Calculated properties

ScTi₃N₄ [Pm3̄m], constrained to the ScIn₃N₄ lattice
functional: GGA-PBEsol
electronic density of states near the Fermi level (within about 0.2 eV): 0.552 states/eV per atom

ThY [Pm3̄m]
functional: PBEsol+U
electronic density of states near the Fermi level (within about 0.2 eV): 1.548 states/eV per atom
average vF: 3.531 10⁵ m/s

HfTaN₂ [P6̄m2]
functional: WC
electronic density of states near the Fermi level (within about 0.2 eV): 0.315 states/eV per atom
average vF: 5.029 10⁵ m/s

ReCrS₄ [P6̄m2]
functional: GGA-PBE
electronic density of states near the Fermi level (within about 0.2 eV): 0.633 states/eV per atom